{"compound": "m-ZrO₂", "system": "silicon–chlorine defect pair (Si_Zr–Cl_O), charge 0, spin 1/2, on the O site with 3 Zr at a mean 2.09 Å, about C1 symmetry, nucleus: Zr with 7 O at 2.05 to 2.31 Å, 3.3 Å from the atom with the most spin", "method": "HSE06", "remark": "hardly checked against measurements for such a metal; this charge is never the stable one; the orbital term is left out, and may be large; the isotropic part lacks core polarization", "axial hyperfine parameter b of ⁹¹Zr (defined by A∥ = a + 2b) [MHz]": -1.17}